First-principles data

BGO (Bi₄Ge₃O₁₂), Si at the Ge position (SiGe), 1 out of 6 by r2SCAN -> length of lattice vector a 10.51 Å, average distance from the dopant site to its 4 nearest neighbors 1.637 Å, ΔV/V (per-atom volumes) -0.938 %
Sc₂S₃ in R3̄c, #167, (101̄0) surface plane, 7.4 Å slab by HSE06 -> mean distance to the closest neighbouring atom 2.421 Å, film thickness t from the outermost nuclear positions 5.777 Å, min. internuclear distance 2.335 Å
Sc₄AsS₂ in P2₁/m, #11, Ge at the As position (GeAs), 1 out of 4 by r2SCAN -> length of lattice vector a 3.706 Å, b-axis lattice constant 12.19 Å, unit-cell edge length c 6.258 Å, average distance from the dopant site to its 6 nearest neighbors 2.787 Å, ΔV/V (per-atom volumes) 0.470 %
Co₃Si₂ in P3̄m1, #164, Sb at the Si position (SbSi), 1 out of 12 by r2SCAN -> length of lattice vector a 3.768 Å, unit-cell edge length c 4.719 Å, average distance from the dopant site to its 8 nearest neighbors 2.430 Å, ΔV/V (per-atom volumes) 3.188 %